DFT results

Cl-covered Au(111) at a coverage of 4.6 Cl atoms/nm², starting from the clean surface, reaction HCl(g) → Cl(surface) + 1/2 H2(g), 0.87 nm² cell; rev-vdW-DF2//r²SCAN+rVV10 (remark: r2SCAN+rVV10 missed its lab check); cumulative average reaction energy up to this coverage, starting from zero -0.16 eV
clean GaAs(110) surface after uptake of 1.5 Br atoms/nm², reaction Br(g) → Br(surface), 1.35 nm² cell; HSE06//r²SCAN+rVV10 (remark: r2SCAN+rVV10 missed its lab check on metals); cumulative average reaction energy up to this coverage, starting from zero -2.36 eV
initially bare Ru(10-10), after adsorbing 2.2 Br per nm², reaction 1/2 Br2(g) → Br(surface), 0.92 nm² cell; rev-vdW-DF2//r²SCAN+rVV10 (remark: r2SCAN+rVV10 missed its lab check; its electronic state is in doubt; r2SCAN+rVV10's magnetism here may be an artefact); cumulative average reaction energy up to this coverage, starting from zero -2.51 eV; coverage-averaged reaction energy, 1.1 nm⁻² → this coverage -2.53 eV
F-covered Pd(111) at a coverage of 5.1 F atoms/nm², starting from the clean surface, reaction HF(g) → F(surface) + 1/2 H2(g), 0.79 nm² cell; RPBE//r²SCAN+rVV10 (remark: r2SCAN+rVV10 missed its lab check; its electronic state is in doubt; r2SCAN+rVV10's magnetism here may be an artefact); cumulative average reaction energy up to this coverage, starting from zero 0.96 eV
Ge(100)-(2×1), with one H on each dimer atom, after adsorbing 0.8 O per nm², reaction O(g) → O(surface), 1.28 nm² cell; rev-vdW-DF2//r²SCAN+rVV10 (remark: r2SCAN+rVV10 missed its lab check on metals); cumulative average reaction energy up to this coverage, starting from zero -5.52 eV
α-quartz SiO2(10-10) with 7.6 vicinal silanols per nm², after replacing 0.8 OH per nm² by Cl, reaction OH(surface) + 1/2 Cl2(g) → Cl(surface) + 1/2 O2(g) + 1/2 H2(g), 1.31 nm² cell; r²SCAN+rVV10 (remark: not checked against measurements); cumulative average reaction energy up to this coverage, starting from zero 2.04 eV
H-covered Ag(111) at a coverage of 6.9 H atoms/nm², starting from the clean surface, reaction 1/2 H2(g) → H(surface), 0.86 nm² cell; r²SCAN+rVV10 (remark: this method missed its lab check); cumulative average reaction energy up to this coverage, starting from zero 0.08 eV; coverage-averaged reaction energy, 4.6 nm⁻² → this coverage 0.09 eV
initially clean Cu₂O(111) with 7.3 nm⁻² of O replaced, each by 2 Cl, reaction O(surface) + Cl2(g) → 2 Cl(surface) + 1/2 O2(g), 1.24 nm² cell; r²SCAN+rVV10 (remark: not checked against measurements; a rebuilt layer, which a real surface needn't reach); cumulative average reaction energy up to this coverage, starting from zero -1.40 eV
initially bare tetragonal SrTiO3(001), SrO-ended, after replacing 9.9 O per nm² by S, reaction O(surface) + 1/2 S2(g) → S(surface) + 1/2 O2(g), 1.21 nm² cell; rev-vdW-DF2//r²SCAN+rVV10 (remark: not checked against measurements; the slab may be too thin; this coverage is unstable against its neighbours, or a lower structure was missed); cumulative average reaction energy up to this coverage, starting from zero 1.81 eV
β-Si3N4(10-10) with 4.5 NH2 and 4.5 NH per nm², after adsorbing 3.0 HCl per nm², reaction HCl(g) → HCl(surface, split or whole), 1.32 nm² cell; r²SCAN+rVV10 (remark: not checked against measurements); cumulative average reaction energy up to this coverage, starting from zero -1.30 eV; coverage-averaged reaction energy, 1.5 nm⁻² → this coverage -1.18 eV
Br-covered Rh(111) at a coverage of 16.1 Br atoms/nm², starting from the clean surface, reaction HBr(g) → Br(surface) + 1/2 H2(g), 0.75 nm² cell; r²SCAN+rVV10 (remark: this method missed its lab check; a rebuilt layer, which a real surface needn't reach; r2SCAN+rVV10's magnetism here may be an artefact); cumulative average reaction energy up to this coverage, starting from zero -0.73 eV
rearranged form of fluorinated α-Al2O3(1-102), with terminal F and bridging F, after adsorbing 3.3 HF per nm², reaction HF(g) → HF(surface, split or whole), 1.22 nm² cell; RPBE//r²SCAN+rVV10 (remark: not checked against measurements; a rebuilt layer, which a real surface needn't reach); cumulative average reaction energy up to this coverage, starting from zero -0.95 eV; coverage-averaged reaction energy, 1.6 nm⁻² → this coverage -1.05 eV
GaN(0001), with OH on three in four of the top Ga atoms and H2O on the rest, after adsorbing 3.8 HCl per nm², reaction HCl(g) → HCl(surface, split or whole), 1.05 nm² cell; rev-vdW-DF2//r²SCAN+rVV10 (remark: not checked against measurements; a rebuilt layer, which a real surface needn't reach; the polar slab has an unscreened field; the starting surface has a lower form); cumulative average reaction energy up to this coverage, starting from zero -1.49 eV; coverage-averaged reaction energy, 1.9 nm⁻² → this coverage -1.31 eV
hydroxylated monoclinic ZrO₂ (001) surface with 7.5 bridging OH/nm², after uptake of 0.9 HF/nm², reaction HF(g) → HF(surface, split or whole), 1.07 nm² cell; HSE06//r²SCAN+rVV10 (remark: not checked against measurements); cumulative average reaction energy up to this coverage, starting from zero -1.28 eV
diamond(100)-(2×1), with one H on each dimer atom, after replacing 7.9 H per nm² by F, reaction H(surface) + HF(g) → F(surface) + H2(g), 1.01 nm² cell; HSE06//r²SCAN+rVV10 (remark: r2SCAN+rVV10 missed its lab check on metals); cumulative average reaction energy up to this coverage, starting from zero 0.92 eV; coverage-averaged reaction energy, 4.0 nm⁻² → this coverage 0.99 eV
HBr-treated bixbyite Y₂O₃(111) (bare before treatment, 1.5 HBr/nm² adsorbed), reaction HBr(g) → HBr(surface, split or whole), 1.94 nm² cell; RPBE//r²SCAN+rVV10 (remark: not checked against measurements); cumulative average reaction energy up to this coverage, starting from zero -2.68 eV; coverage-averaged reaction energy, 0.5 nm⁻² → this coverage -2.63 eV